- GaAlP2 in #115, neutral vacant Ga site (Va(Ga)): DFT (r2SCAN) change of the net moment by a vacancy 3 μB
- ZnNiO2 in #166, neutral vacant Ni site (Va(Ni)): r2SCAN+U change of the net moment by a vacancy 1.11 μB
- Co(HCO2)2·2H2O in #14, neutral vacant O site (Va(O)): r2SCAN+U change of the net moment by a vacancy 0.00 μB
- maldonite (Au2Bi), neutral vacant Bi site (Va(Bi)): r2SCAN+rVV10 change of the net moment by a vacancy 0.00 μB
- LiCuO in I4/mmm, neutral O vacancy: DFT (r2SCAN) change of the net moment by a vacancy 0.00 μB
- beta-stannous sulfide, neutral vacant S site (Va(S)): HSE06+D3 change of the net moment by a vacancy 0.00 μB
- Sc2GaTe in #166, neutral vacant Ga site (Va(Ga)): r2SCAN+rVV10 change of the net moment by a vacancy 0.00 μB
- LaAuO3 in #57, neutral vacant O site (Va(O)): DFT (r2SCAN) change of the net moment by a vacancy 0.00 μB
- cubic double perovskite Ba2YIrO6, neutral vacant O site (Va(O)): DFT (r2SCAN) change of the net moment by a vacancy 0.00 μB
- Pb2MoO5 in C2/m, neutral O vacancy: DFT (r2SCAN) change of the net moment by a vacancy 0.00 μB
- InSbSe3 in Pnma, neutral Se vacancy: r2SCAN+rVV10 change of the net moment by a vacancy 0.00 μB
- SrGa2B2O7 in #63, neutral vacant O site (Va(O)): r2SCAN+rVV10 change of the net moment by a vacancy 0.00 μB